ordered In0.6Ga0.2Al0.2N (R3m) | r2SCAN | calculated density: 6.204 g/cm³ | mean nearest-neighbor separation: 2.024 Å | lattice parameter a: 3.369 Å | cell parameter along the c axis: 41.77 Å | ⟨d_NN⟩ (N site, 4-fold coordination): 2.074 Å
In2Ni (Fm-3m) | HSE06 | lowest zone-center optical phonon frequency (negative if imaginary): 138.2 cm⁻¹
Al3NAs2 (I-4m2), biaxially strained by +3% in the (001) plane | LDA | average volume per atom: 18 Å^3/atom
Co2BaAs2 (Fmmm) | BLYP | density of states within about 0.4 eV of the Fermi energy: 0.859 states/eV per atom
SnGaYAl (Pmmm) | PBEsol | average Fermi velocity: 7.009 10⁵ m/s | isotropic shear modulus μ (Hill approximation): 38.05 GPa | E_VRH: 97.06 GPa | ħω_p (directional average): 5.791 eV | direction-averaged resistivity scaling figure of merit (ρ_0λ): 14.04 10⁻¹⁶ Ω m² | Poisson's ratio (Voigt–Reuss–Hill average): 0.276
Mg3CdZr4Zn4 (I4mm) | r2SCAN | average volume per atom: 19 Å^3/atom
Tl2SBr2Cl4 (I4/mmm) | LDA | average volume per atom: 24 Å^3/atom
Pt4MoHf (Pmmm) | PBEsol | calculated electronic band gap: 0.0 eV